DFT results

## ScCa<sub>2</sub>TaO<sub>6</sub> (scandium calcium tantalum oxide) (Pmm2)
LAK results
computed band gap: 3.50 eV

## KTiHf<sub>2</sub>O<sub>6</sub> (potassium titanium hafnium oxide) (Amm2)
MACE-MPA-0+D3(BJ) (machine-learned potential) results
average volume per atom: 13.9 Å³/atom